Simulation summary

crystal & symmetry & method & result \\
\hline
TaMnB$_4$ & P6/mmm, No. 191 & DFT-r2SCAN & Ta 5d PDOS at E$_F$ (states/eV/Ta atom) 0.50; Mn 3d PDOS at E$_F$ (states/eV/Mn atom) 0.67; B 2p PDOS at E$_F$ (states/eV/B atom) 0.10 \\
Ni5Ga3 & Cmmm & DFT-r2SCAN & Ni 3d PDOS at E$_F$ (states/eV/Ni atom) 0.57; Ga 4s PDOS at E$_F$ (states/eV/Ga atom) 0.029; Ga 4p PDOS at E$_F$ (states/eV/Ga atom) 0.24 \\
Y$_3$Mg$_8$ & R$\bar{3}$m, No. 166 & DFT-r2SCAN & Y 4d PDOS at E$_F$ (states/eV/Y atom) 1.16 \\
MgScSe$_2$ & P$\bar{3}$m1, No. 164 & DFT-r2SCAN & Sc 3d PDOS at E$_F$ (states/eV/Sc atom) 1.20; Se 4p PDOS at E$_F$ (states/eV/Se atom) 0.045 \\
Rh$_2$Ga$_3$ & P$\bar{3}$m1, No. 164 & DFT-r2SCAN & Rh 4d PDOS at E$_F$ (states/eV/Rh atom) 0.73; Ga 4s PDOS at E$_F$ (states/eV/Ga atom) 0.055; Ga 4p PDOS at E$_F$ (states/eV/Ga atom) 0.36 \\
NiCu$_2$Au$_8$ & C2/m, No. 12 & DFT-r2SCAN & Ni 3d PDOS at E$_F$ (states/eV/Ni atom) 1.31; Cu 3d PDOS at E$_F$ (states/eV/Cu atom) 0.098; Au 5d PDOS at E$_F$ (states/eV/Au atom) 0.089 \\
La$_5$RhAu$_2$N & Cmc2$_1$, No. 36 & DFT-r2SCAN & La 5d PDOS at E$_F$ (states/eV/La atom) 0.73; La 4f PDOS at E$_F$ (states/eV/La atom) 0.076; Rh 4d PDOS at E$_F$ (states/eV/Rh atom) 0.13; Au 5d PDOS at E$_F$ (states/eV/Au atom) 0.044; N 2p PDOS at E$_F$ (states/eV/N atom) 0.077 \\
MgNiRhO$_4$ & Imma, No. 74 & r2SCAN+U & Ni 3d PDOS at E$_F$ (states/eV/Ni atom) 0.17; Rh 4d PDOS at E$_F$ (states/eV/Rh atom) 1.53; O 2p PDOS at E$_F$ (states/eV/O atom) 0.28 \\
Pd$_2$Pt$_4$Sb & P1, No. 1 & DFT-r2SCAN & Pd 4d PDOS at E$_F$ (states/eV/Pd atom) 0.66; Pt 5d PDOS at E$_F$ (states/eV/Pt atom) 0.89; Sb 5s PDOS at E$_F$ (states/eV/Sb atom) 0.13; Sb 5p PDOS at E$_F$ (states/eV/Sb atom) 0.24 \\
CaAlIrO$_6$ & P$\bar{3}$1c, No. 163 & DFT-r2SCAN & Ca 3d PDOS at E$_F$ (states/eV/Ca atom) 0.034; Al 3p PDOS at E$_F$ (states/eV/Al atom) 0.018; Ir 5d PDOS at E$_F$ (states/eV/Ir atom) 0.72; O 2p PDOS at E$_F$ (states/eV/O atom) 0.20 \\
V$_3$FeRu$_2$ & Cmmm, No. 65 & DFT-r2SCAN & V 3d PDOS at E$_F$ (states/eV/V atom) 1.06; Fe 3d PDOS at E$_F$ (states/eV/Fe atom) 0.32; Ru 4d PDOS at E$_F$ (states/eV/Ru atom) 0.38 \\
Ti$_2$NiPdCu$_2$Ga$_2$ & P$\bar{4}$m2, No. 115 & DFT-r2SCAN & Ti 3d PDOS at E$_F$ (states/eV/Ti atom) 0.87; Ni 3d PDOS at E$_F$ (states/eV/Ni atom) 0.38; Pd 4d PDOS at E$_F$ (states/eV/Pd atom) 0.16; Cu 3d PDOS at E$_F$ (states/eV/Cu atom) 0.13; Ga 4s PDOS at E$_F$ (states/eV/Ga atom) 0.011; Ga 4p PDOS at E$_F$ (states/eV/Ga atom) 0.19 \\
Ca$_2$Co & I4/mmm, No. 139 & DFT-r2SCAN & Ca 3d PDOS at E$_F$ (states/eV/Ca atom) 0.55; Co 3d PDOS at E$_F$ (states/eV/Co atom) 0.49 \\
BaPdPtSn2 & I-4m2 & DFT-r2SCAN & Ba 5d PDOS at E$_F$ (states/eV/Ba atom) 0.60; Pd 4d PDOS at E$_F$ (states/eV/Pd atom) 0.31; Pt 5d PDOS at E$_F$ (states/eV/Pt atom) 0.39; Sn 5s PDOS at E$_F$ (states/eV/Sn atom) 0.064; Sn 5p PDOS at E$_F$ (states/eV/Sn atom) 0.61 \\
PtInTeO$_6$ & P4$_2$nm, No. 102 & DFT-r2SCAN & Pt 5d PDOS at E$_F$ (states/eV/Pt atom) 0.32; In 5s PDOS at E$_F$ (states/eV/In atom) 0.026; In 5p PDOS at E$_F$ (states/eV/In atom) 0.030; Te 5s PDOS at E$_F$ (states/eV/Te atom) 0.26; Te 5p PDOS at E$_F$ (states/eV/Te atom) 0.026; O 2p PDOS at E$_F$ (states/eV/O atom) 0.11 \\
Tb$_3$Ni$_{13}$B$_2$ & P6/mmm, No. 191 & DFT-r2SCAN & Tb 5d PDOS at E$_F$ (states/eV/Tb atom) 0.27; Ni 3d PDOS at E$_F$ (states/eV/Ni atom) 0.52; B 2p PDOS at E$_F$ (states/eV/B atom) 0.18 \\